formula	symmetry	theory	result
HfAu₂	I4/mmm	PBE0	magnetic moment 0.00 μB per atom
V2GeC	P63/mmc	vdW-DF2	formation energy -0.29 eV per atom